| formula | space group | system | method | crystal density [g cm⁻³] | cohesive energy per atom [eV atom⁻¹] | electronic density of states at the Fermi level N(E_F) [per eV per atom] |
|---|---|---|---|---|---|---|
| N₆₄PoTa₆₃ | Fm3̄m | non-spin-polarized | DFT (r2SCAN) | 15.03 | 7.26 | 0.277 |